DFT results

Task: estimate the HSE result for a substitutional Zn impurity at the Ga site paired with an As vacancy (Zn_{Ga}–V_{As}) in zincblende GaAs (F-43m, cubic) (charge -1, spin 1/2, about Cs symmetry, nucleus: As with 4 Ga at 2.44 to 2.49 Å, 2.49 Å from the atom with the most spin, mean of 2 alike) (remark: this charge is never the stable one; the isotropic part lacks core polarization; in a test radical the isotropic part was over 25% off the all-electron value).
Answer: principal ⁷⁵As hyperfine value (smallest in size) 108 MHz, principal ⁷⁵As hyperfine value (middle in size) 112 MHz and principal ⁷⁵As hyperfine value (largest in size) 162 MHz